Relaxed structures from a DFT study of the reaction N-H* + TiCl4 → N-TiCl3* + HCl (first ligand exchange) on GaN(10-10), with one NH2 on each top Ga and one H on each top N

They can include metastable forms, forms that only their symmetry keeps from distorting, and reference structures, such as a clean host or a free molecule. Many lattices were held, and may come from another functional. Learned potentials proposed many of the starting structures, and made any amorphous part.

A slab (3 Cl, 48 Ga, 35 H, 60 N and 1 Ti atoms), relaxed in r2SCAN+rVV10 with the first 72 atoms held:
147
Lattice="10.8451 0 0 -4.9375 9.0948 0 0 0 30" pbc="T T F"
H 2.153 0.94 6
H 4.947 2.454 6.001
H 7.739 3.969 6
H -0.313 5.485 6.001
H 2.476 7.003 6
H 5.271 8.517 6.001
H 4.32 0.944 6.148
H 7.113 2.458 6.148
H -0.94 3.975 6.149
H 1.854 5.49 6.149
H 4.644 7.007 6.148
H -3.407 8.523 6.148
N 1.445 0.383 6.471
N 4.237 1.899 6.471
N 7.03 3.414 6.471
N -1.023 4.93 6.472
N 1.769 6.446 6.472
N 4.561 7.962 6.471
H 8.385 1.216 7.479
H 0.332 2.733 7.479
H 3.125 4.248 7.479
H 5.918 5.764 7.479
H -2.135 7.279 7.479
H 0.656 8.796 7.479
Ga 1.394 0.711 8.309
Ga 4.186 2.227 8.309
Ga 6.979 3.743 8.309
Ga -1.074 5.258 8.309
Ga 1.718 6.775 8.31
Ga 4.51 8.29 8.309
N 8.537 0.934 8.448
N 0.484 2.45 8.448
N 3.276 3.966 8.448
N 6.068 5.481 8.448
N -1.985 6.997 8.448
N 0.807 8.513 8.448
Ga 6.809 0.778 9.312
N 3.084 0.95 9.274
Ga -1.244 2.294 9.312
N 5.876 2.466 9.274
Ga 1.548 3.81 9.312
N 8.668 3.982 9.274
Ga 4.341 5.326 9.312
N 0.615 5.498 9.275
Ga -3.712 6.841 9.312
N 3.407 7.013 9.274
Ga -0.92 8.357 9.312
N 6.199 8.529 9.274
N 7.122 0.198 11.127
Ga 2.79 1.514 11.105
N -0.93 1.714 11.127
Ga 5.582 3.03 11.106
N 1.862 3.23 11.127
Ga 8.374 4.546 11.106
N 4.654 4.745 11.127
Ga 0.321 6.062 11.106
N -3.399 6.261 11.127
Ga 3.113 7.577 11.106
N -0.607 7.777 11.128
Ga 5.905 9.093 11.105
Ga 5.421 0.001 12.048
N 1.697 0.198 12.031
Ga 8.213 1.517 12.047
N 4.489 1.714 12.031
Ga 0.16 3.033 12.048
N 7.282 3.229 12.032
Ga 2.952 4.549 12.048
N -0.771 4.745 12.031
Ga 5.745 6.064 12.048
N 2.021 6.261 12.031
Ga -2.309 7.58 12.048
N 4.813 7.777 12.031
Ga 1.396 0.759 13.868
N 8.518 0.956 13.88
Ga 4.186 2.273 13.867
N 0.464 2.471 13.88
Ga 6.98 3.785 13.867
N 3.253 3.984 13.871
Ga -1.072 5.304 13.867
N 6.052 5.502 13.879
Ga 1.716 6.824 13.868
N -2.001 7.02 13.881
Ga 4.508 8.337 13.866
N 0.786 8.536 13.884
Ga 6.821 0.754 14.815
N 3.097 0.956 14.796
Ga 9.61 2.27 14.811
N 5.887 2.468 14.79
Ga 1.555 3.793 14.803
N -2.164 3.987 14.79
Ga 4.342 5.302 14.787
N 0.624 5.508 14.796
Ga -3.702 6.822 14.795
N 3.418 7.02 14.793
Ga -0.911 8.337 14.812
N 6.211 8.532 14.792
Ga 10.831 0.017 16.613
N 7.122 0.2 16.645
Ga 2.783 1.548 16.617
N 9.912 1.708 16.643
Ga 5.574 3.038 16.613
N 1.863 3.241 16.626
Ga -2.47 4.551 16.615
N 4.637 4.733 16.608
Ga 0.32 6.079 16.626
N -3.391 6.26 16.639
Ga 3.096 7.595 16.619
N -0.619 7.775 16.652
N 1.707 0.187 17.485
N 4.505 1.684 17.502
N 7.295 3.204 17.483
N -0.75 4.717 17.488
Ga 5.746 6.015 17.525
N 2.039 6.237 17.503
N 4.831 7.737 17.483
Ga 8.229 1.489 17.628
Ga 0.186 2.989 17.603
Ga 2.96 4.518 17.607
Ga -2.314 7.576 17.562
Ga 0.509 9.056 17.627
H 1.518 0.544 18.431
H 4.36 2.048 18.45
H 7.139 3.551 18.436
H 1.811 6.624 18.433
H -0.948 4.937 18.47
H 4.728 7.998 18.468
N 0.647 2.418 19.333
N 5.992 5.374 19.299
N 0.88 8.364 19.333
N 8.297 1.057 19.445
N 3.383 3.941 19.356
H 5.269 4.668 19.525
N -2.17 7.213 19.484
H 2.777 3.164 19.622
H -0.07 1.811 19.725
H -1.267 6.795 19.702
H 1.683 8.892 19.695
H 9.018 0.432 19.792
H -2.179 8.136 19.919
H 8.309 1.877 20.047
H 0.697 3.198 19.985
H 0.141 8.479 20.02
H 3.239 4.651 20.07
Ti 7.095 6.108 20.517
Cl -2.035 4.479 20.563
Cl 6.188 8.285 20.586
Cl 6.346 5.552 22.528

A slab (3 Cl, 48 Ga, 35 H, 60 N and 1 Ti atoms), relaxed in r2SCAN+rVV10 with the first 72 atoms held:
147
Lattice="10.8451 0 0 -4.9375 9.0948 0 0 0 30" pbc="T T F"
H 2.153 0.94 6
H 4.947 2.454 6.001
H 7.739 3.969 6
H -0.313 5.485 6.001
H 2.476 7.002 6
H 5.27 8.517 6.001
H 4.32 0.944 6.148
H 7.113 2.458 6.148
H -0.94 3.975 6.149
H 1.854 5.49 6.149
H 4.644 7.007 6.148
H -3.407 8.523 6.148
N 1.445 0.383 6.471
N 4.237 1.899 6.471
N 7.03 3.414 6.471
N -1.023 4.93 6.472
N 1.769 6.446 6.472
N 4.561 7.962 6.471
H 8.385 1.216 7.479
H 0.332 2.733 7.479
H 3.125 4.248 7.479
H 5.918 5.764 7.479
H -2.136 7.279 7.479
H 0.656 8.796 7.479
Ga 1.394 0.711 8.309
Ga 4.186 2.227 8.309
Ga 6.978 3.742 8.309
Ga -1.074 5.258 8.31
Ga 1.718 6.775 8.31
Ga 4.51 8.29 8.309
N 8.537 0.934 8.448
N 0.484 2.45 8.448
N 3.276 3.966 8.448
N 6.068 5.481 8.448
N -1.985 6.997 8.448
N 0.807 8.513 8.448
Ga 6.809 0.778 9.312
N 3.084 0.95 9.274
Ga -1.244 2.294 9.312
N 5.876 2.466 9.274
Ga 1.548 3.81 9.312
N 8.668 3.982 9.274
Ga 4.341 5.326 9.312
N 0.615 5.498 9.275
Ga -3.712 6.842 9.312
N 3.407 7.013 9.274
Ga -0.92 8.357 9.312
N 6.199 8.529 9.274
N 7.122 0.198 11.128
Ga 2.79 1.514 11.105
N -0.93 1.714 11.127
Ga 5.582 3.03 11.106
N 1.862 3.23 11.127
Ga 8.374 4.546 11.106
N 4.654 4.746 11.127
Ga 0.321 6.062 11.106
N -3.399 6.261 11.127
Ga 3.113 7.577 11.106
N -0.607 7.777 11.128
Ga 5.905 9.093 11.105
Ga 5.421 0.001 12.048
N 1.697 0.198 12.031
Ga 8.213 1.517 12.047
N 4.49 1.714 12.031
Ga 0.16 3.033 12.048
N 7.282 3.229 12.032
Ga 2.952 4.549 12.048
N -0.771 4.745 12.031
Ga 5.744 6.064 12.048
N 2.021 6.261 12.031
Ga -2.309 7.58 12.048
N 4.813 7.777 12.031
Ga 1.397 0.756 13.866
N 8.521 0.954 13.879
Ga 4.184 2.278 13.868
N 0.468 2.472 13.881
Ga 6.978 3.789 13.866
N 3.255 3.989 13.884
Ga -1.071 5.307 13.868
N 6.049 5.503 13.881
Ga 1.718 6.821 13.866
N -2.004 7.019 13.881
Ga 4.511 8.332 13.867
N 0.785 8.532 13.871
Ga 6.811 0.755 14.787
N 3.092 0.961 14.796
Ga -1.232 2.274 14.795
N 5.887 2.473 14.792
Ga 1.558 3.79 14.81
N 8.681 3.984 14.791
Ga 4.353 5.303 14.815
N 0.628 5.504 14.796
Ga 7.142 6.817 14.81
N 3.418 7.015 14.791
Ga -0.913 8.342 14.803
N -4.633 8.533 14.79
Ga 0.002 0.001 16.614
N 7.106 0.185 16.609
Ga 2.788 1.534 16.625
N -0.921 1.711 16.638
Ga 5.566 3.051 16.618
Ga 8.364 4.565 16.611
N 4.653 4.749 16.645
Ga 0.314 6.096 16.617
N 7.444 6.256 16.642
Ga 3.106 7.586 16.614
N -0.603 7.79 16.627
N 1.85 3.229 16.652
N 1.722 0.169 17.487
Ga 8.216 1.468 17.523
N 4.507 1.696 17.5
N 7.302 3.191 17.481
N -0.761 4.735 17.484
N 2.035 6.232 17.505
N 4.827 7.751 17.483
Ga 0.154 3.028 17.56
Ga 2.978 4.508 17.628
Ga 5.761 6.036 17.627
Ga -2.279 7.535 17.604
Ga 0.488 9.074 17.606
H 4.278 2.084 18.43
H -0.949 5.093 18.43
H 4.671 8.097 18.436
H 1.521 0.387 18.469
H 7.203 3.452 18.466
H 1.888 6.592 18.453
N 8.454 0.828 19.299
N 3.353 3.811 19.332
N -1.815 6.954 19.33
N 5.826 5.608 19.444
N 0.906 8.533 19.367
H 7.712 0.139 19.527
N 0.293 2.665 19.483
H 0.324 7.745 19.649
H 1.194 2.244 19.703
H 4.15 4.346 19.698
H -2.529 6.338 19.715
H 6.531 4.965 19.792
H 0.285 3.588 19.919
H 2.613 3.917 20.02
H 5.862 6.43 20.042
H -1.772 7.728 19.989
H 5.675 0.162 20.063
Ti 9.56 1.557 20.515
Cl -4.505 9.018 20.544
Cl 8.647 3.731 20.594
Cl 8.819 0.987 22.526

A slab (3 Cl, 48 Ga, 35 H, 60 N and 1 Ti atoms), relaxed in r2SCAN+rVV10 with the first 72 atoms held:
147
Lattice="10.8451 0 0 -4.9375 9.0948 0 0 0 30" pbc="T T F"
H 2.153 0.94 6
H 4.947 2.454 6.001
H 7.739 3.969 6
H -0.313 5.485 6.001
H 2.476 7.002 6
H 5.27 8.517 6.001
H 4.32 0.944 6.148
H 7.113 2.458 6.148
H -0.94 3.975 6.149
H 1.854 5.49 6.149
H 4.644 7.007 6.148
H -3.407 8.523 6.148
N 1.445 0.383 6.471
N 4.237 1.899 6.471
N 7.03 3.414 6.471
N -1.023 4.93 6.472
N 1.769 6.446 6.472
N 4.561 7.962 6.471
H 8.385 1.216 7.479
H 0.332 2.733 7.479
H 3.125 4.248 7.479
H 5.918 5.764 7.479
H -2.136 7.279 7.479
H 0.656 8.796 7.479
Ga 1.394 0.711 8.309
Ga 4.186 2.227 8.309
Ga 6.978 3.742 8.309
Ga -1.074 5.258 8.31
Ga 1.718 6.775 8.31
Ga 4.51 8.29 8.309
N 8.537 0.934 8.448
N 0.484 2.45 8.448
N 3.276 3.966 8.448
N 6.068 5.481 8.448
N -1.985 6.997 8.448
N 0.807 8.513 8.448
Ga 6.809 0.778 9.312
N 3.084 0.95 9.274
Ga -1.244 2.294 9.312
N 5.876 2.466 9.274
Ga 1.548 3.81 9.312
N 8.668 3.982 9.274
Ga 4.341 5.326 9.312
N 0.615 5.498 9.275
Ga -3.712 6.842 9.312
N 3.407 7.013 9.274
Ga -0.92 8.357 9.312
N 6.199 8.529 9.274
N 7.122 0.198 11.128
Ga 2.79 1.514 11.105
N -0.93 1.714 11.127
Ga 5.582 3.03 11.106
N 1.862 3.23 11.127
Ga 8.374 4.546 11.106
N 4.654 4.746 11.127
Ga 0.321 6.062 11.106
N -3.399 6.261 11.127
Ga 3.113 7.577 11.106
N -0.607 7.777 11.128
Ga 5.905 9.093 11.105
Ga 5.421 0.001 12.048
N 1.697 0.198 12.031
Ga 8.213 1.517 12.047
N 4.49 1.714 12.031
Ga 0.16 3.033 12.048
N 7.282 3.229 12.032
Ga 2.952 4.549 12.048
N -0.771 4.745 12.031
Ga 5.744 6.064 12.048
N 2.021 6.261 12.031
Ga -2.309 7.58 12.048
N 4.813 7.777 12.031
Ga 1.395 0.756 13.866
N 8.518 0.954 13.879
Ga 4.183 2.276 13.868
N 0.468 2.472 13.872
Ga 6.978 3.791 13.866
N 3.256 3.989 13.881
Ga -1.075 5.308 13.867
N 6.05 5.504 13.881
Ga 1.715 6.821 13.867
N -2.004 7.021 13.884
Ga 4.513 8.335 13.866
N 0.784 8.534 13.881
Ga 6.817 0.755 14.793
N 3.092 0.955 14.795
Ga -1.231 2.281 14.788
N 5.888 2.47 14.791
Ga 1.551 3.793 14.804
N 8.677 3.99 14.792
Ga 4.351 5.304 14.808
N 0.622 5.509 14.796
Ga 7.141 6.819 14.816
N 3.417 7.018 14.788
Ga -0.915 8.337 14.812
N -4.633 8.533 14.791
Ga -0.006 0.016 16.614
N 7.117 0.19 16.637
Ga 2.766 1.541 16.615
N -0.917 1.723 16.609
Ga 5.574 3.057 16.61
N 1.847 3.235 16.627
Ga -2.475 4.574 16.618
N 4.657 4.748 16.641
Ga 0.307 6.076 16.626
N 7.443 6.265 16.645
Ga 3.113 7.578 16.613
N -0.604 7.787 16.652
N 1.712 0.175 17.503
Ga 8.247 1.493 17.525
N 4.494 1.705 17.482
N 7.304 3.198 17.483
N -0.763 4.721 17.503
N 2.033 6.229 17.486
N 4.828 7.755 17.483
Ga 5.426 0.007 17.558
Ga 0.175 3.014 17.607
Ga 2.976 4.502 17.602
Ga 5.759 6.038 17.627
Ga -2.294 7.543 17.63
H 1.485 0.499 18.449
H 4.297 2.057 18.429
H -0.963 5.124 18.433
H 4.62 8.075 18.435
H 7.141 3.428 18.467
H 1.958 6.515 18.469
N 8.651 0.935 19.299
N 3.205 3.809 19.334
N -1.911 6.851 19.333
N 0.437 2.344 19.354
N 6.084 5.74 19.443
H 9.638 1.151 19.527
N 0.712 8.783 19.481
H 1.418 2.441 19.62
H 4.106 4.08 19.723
H -2.789 6.46 19.695
H 0.567 7.798 19.698
H 6.216 4.793 19.788
H 4.88 0.2 19.915
H 2.525 4.194 19.986
H 5.393 6.176 20.049
H -1.607 7.531 20.023
H -0.086 2.844 20.069
Ti 7.434 0.407 20.517
Cl 6.105 2.354 20.593
Cl 2.929 7.177 20.56
Cl 8.302 0.726 22.533
